(La, Li) co-doped anatase TiO2 (1 La_Ti + 1 Li_i in 16 f.u.) (space group P1, fully optimized lattice, most stable atomic arrangement found, axes referred to ideal anatase with a ≤ b) was studied in r²SCAN+rVV10 (remark: not checked against measurements; the cell is polar, so this may be a frozen ferroelectric's response; includes local shifts around the defects), where its P_ion (formal charges) equals 3.5 μC/cm². a rutile cell of 16 TiO2 formula units with 1 Ti replaced with Er and 1 H inserted interstitially (lowest in energy of the arrangements tried, relaxed to σij = 0, P1 space group, indexed on the ideal rutile cell with a ≤ b) was studied in DFT (LDA) (remark: not checked against measurements; the rutile cell can't hold a distortion that may lower it; the cell is polar, so this may be a frozen ferroelectric's response; undoped rutile TiO2 comes out much too soft; includes local shifts around the defects), where its P_ion (formal charges) equals 5.5 μC/cm². Within DFT (LDA), K/Nb co-doped perovskite BaTiO3 (2 K_Ba + 2 Nb_Ti per 8 f.u.) (stress-free SQS, one configuration, sp. gr. Cm, pseudocubic c ≥ b ≥ a) (remark: not checked against measurements; the cell is polar, so this may be a frozen ferroelectric's response; includes local shifts around the defects) is found to have a P_ion (formal charges) of 16.1 μC/cm². perovskite-phase SrTiO3 with Ba occupying 4 of the Sr sites in 8 formula units (one quasi-random cell, (110) film clamped to the lattice of SrRuO3, space group Ama2, pseudocubic axes a ≤ b) was studied in r²SCAN+rVV10 (remark: not checked against measurements; functionals give different space groups; for one orientation of the dopants; the cell is polar, so this may be a frozen ferroelectric's response; omits the quantum motion that keeps real SrTiO3 non-polar; includes local shifts around the defects), where its P_ion (formal charges) equals 16.3 μC/cm². a (110) superlattice of perovskite SrTiO3 and SrZrO3 (1 and 3 cation planes in turn, stress-free, space group P21, pseudocubic axes a ≤ b) was studied in r²SCAN+rVV10 (remark: not checked against measurements; the cell is polar, so this may be a frozen ferroelectric's response; omits the quantum motion that keeps real SrTiO3 non-polar), where its P_ion (formal charges) equals 7.6 μC/cm². the 8-formula-unit perovskite BaZrO3 cell containing 2 Nd in place of Ba and 1 vacant Ba site (minimum-energy configuration among those tried, full stress relaxation, space group 25, pseudocubic axes a ≤ b ≤ c) was studied in r²SCAN+rVV10 (remark: not checked against measurements; the cell is polar, so this may be a frozen ferroelectric's response; includes local shifts around the defects), where its P_ion (formal charges) equals 14.5 μC/cm². Within DFT-PBEsol, Sc-substituted rutile TiO2 (8-f.u. supercell, 2 Sc_Ti, 1 oxygen vacancy) (pseudomorphic (110) film on MoO2, lowest-energy arrangement identified, monoclinic Cm, parent rutile axes, a ≤ b) (remark: not checked against measurements; for one orientation of the dopants; the film keeps a shear from its dopants' order; undoped rutile TiO2 comes out much too soft; includes local shifts around the defects) is found to have a P_ion (formal charges) of 4.4 μC/cm². anatase TiO2 with 1 La for Ti and 1 Cl for O in 16 formula units (lowest arrangement found, stress-free, space group P1, the ideal anatase cell's axes a ≤ b) was studied in DFT (LDA) (remark: not checked against measurements; the cell is polar, so this may be a frozen ferroelectric's response; includes local shifts around the defects), where its P_ion (formal charges) equals 6.8 μC/cm². Within DFT (LDA), a rutile cell of 16 TiO2 formula units with 1 Ti replaced with Zn and 2 H inserted interstitially (most stable configuration found, fully relaxed, P-1 symmetry, ideal rutile axes, a ≤ b) (remark: not checked against measurements; the rutile cell can't hold a distortion that may lower it; functionals disagree on whether it's polar; undoped rutile TiO2 comes out much too soft; includes local shifts around the defects) is found to have a P_ion (formal charges) of 0.0 μC/cm². Within DFT-PBEsol, a (001) CaTiO3/CaZrO3 perovskite SL (stress-free P21 phase, 1 cation planes alternating with 1, pseudocubic frame with a ≤ b) (remark: not checked against measurements; the cell is polar, so this may be a frozen ferroelectric's response) is found to have a P_ion (formal charges) of 6.9 μC/cm².